We ran optB86b-vdW on r2SCAN geometries on Pt incorporated on the Si sublattice (Pt_Si) in NiSi2 (nickel disilicide) in Fm-3m, cubic (remark: not checked against measurements; may not be converged with the cell's size) and found that its Pt impurity formation energy, referenced to bulk Pt and bulk Si is -0.97 eV. We ran hybrid DFT (HSE06) on Al-on-Zr substitutional defect near the amorphous ZrO2/amorphous Al2O3 heterointerface (layer: amorphous ZrO2, distance from interface 1: 1.3 Å, bonded atoms: 7 O) (remark: one site in one model; involves a charge at which the stack's own anions bond to each other; not converged with the cell's size; this method missed its lab check) and found that its (+1/-1) charge transition level above the VBM of amorphous Al2O3 is 1.78 eV and its CTL (+1/-1) depth below the a-Al2O3 CBM is 3.65 eV. We ran DFT (r2SCAN) on an O atom (bonded to 3 In and 1 Zn; 2.38 Å from the defect) at interstitial H (charge -1; as a hydroxyl; nearest metals Zn at 2.3 Å, In at 2.5 Å, Ga at 2.8 Å, In at 3.0 Å and Zn at 3.2 Å) in a-In–Ga–Zn–O with cation ratio In:Ga:Zn = 5:1:6 (remark: not checked against measurements; a learned potential made the glass; it may ionize in a larger cell; metals trap two of the electrons, and in HSE06 such forms are almost never as stable as charge +1; includes a lasting rearrangement of the glass; without the cell's charged background, about 0.2 eV higher per unit of positive charge; with the core hole its sign may differ) and found that its initial-state chemical shift of the O 1s binding energy from its mean in the defect-free film is 0.00 eV and its defect-induced initial-state shift in the O 1s binding energy of the same atom is -0.12 eV. When a H–vacancy defect pair (H_i–V_Si) in 4H-silicon carbide (global-minimum configuration found for each charge state) is calculated with hybrid DFT (HSE06) (remark: the spin is unsure; its two charges lie on unlike sites or axes; not checked against measurements), the (-1/-2) charge transition level above the VBM at -1.5% hydrostatic volume change is 2.317 eV, the (-1/-2) charge transition level above the VBM at +1.5% hydrostatic volume change is 2.274 eV, the (-1/-2) charge transition level above the VBM at -2% biaxial strain in the (001) plane is 2.302 eV, the (-1/-2) charge transition level above the VBM at +2% biaxial strain in the (001) plane is 2.121 eV, the defect level E(-1/-2) − Ev in the most stable orientation, uniaxially stressed along [100] to -1% strain is 2.225 eV and the defect level E(-1/-2) − Ev in the most stable orientation, uniaxially stressed along [100] to +1% strain is 2.230 eV.